DFT results

Q: What does r²SCAN+rVV10 give for the rhodium copper cadmium antimonide RhCuCd2Sb2 in No. 122?
A: The magnetization M is 0.00 μB/atom.